Simulation summary

PBEsol predicts that half-Heusler TiIrAs(110) (film thickness 4.2 Å) (remark: doubtful: the gap is so narrow that the bands may be crossed or inverted) has a calculated bandgap of 0.06 eV.
HSE06 gives InGa$_{2}$AlAs$_{4}$ in I$\bar{4}$ a calculated bandgap of 1.43 eV.
HISS predicts that HfO$_{2}$(110) in Pca2$_{1}$ (film thickness 7.2 Å) has a calculated bandgap of 5.95 eV. Experiment gives bulk HfO2 (monoclinic, P21/c) a band gap of 5.8 eV.
HSE06 predicts that AuAgIn$_{4}$(101) in P4/mmm (film thickness 3.8 Å) has a calculated bandgap of 0.00 eV.
LDA gives BaCaSb(001) in P4/nmm (film thickness 17.6 Å) a calculated bandgap of 0.00 eV.
r²SCAN+rVV10 gives YCo$_{2}$Ge$_{2}$(100) in I4/mmm (film thickness 7.8 Å) a calculated bandgap of 0.00 eV.
HSE06 predicts that Fe$_{2}$PdNi$_{6}$(001) in C2/m (film thickness 7.1 Å) has a calculated bandgap of 0.00 eV.
HSE03 predicts that Mn2Fe4CoNi5 in Pmm2 has a calculated bandgap of 0.00 eV.
HSE06 gives Ti$_{4}$InBiN$_{2}$(11$\bar{2}$0) in P$\bar{6}$m2 (film thickness 8.0 Å) a calculated bandgap of 0.00 eV.
HSEsol gives CdHgSSe(11$\bar{2}$0) in P3m1 (film thickness 6.3 Å) a calculated bandgap of 2.31 eV.
MS0 predicts that Sr2Ca3Bi2O2 in P-4m2 has a calculated bandgap of 0.91 eV.
HSE06 predicts that a (101) film of Mg2Pt4Pd2B (about 9 Å thick ({111} on the underlying cubic axes), with Cd for the outermost Mg) has a calculated bandgap of 0.00 eV.